Within r²SCAN, Ga4Ta11 in P2/m is found to have a density of states at the Fermi level of 0.57 per eV per atom.